optB86b-vdW on r²SCAN geometries predicts that Cr solute in Mo3Al in Pm-3n (rich limits from the elemental reference phases or the onset of spontaneous vacancy formation, neglecting secondary compound phases) (remark: the same calculation in r2SCAN missed its lab check; this route is in doubt) has a Q (V_Mo mechanism, equilibrium, Mo-rich, from the most stable site) of 6.17 eV and an equilibrium Ea for Mo-vacancy-assisted diffusion from the ground-state site, Al-rich of 5.87 eV.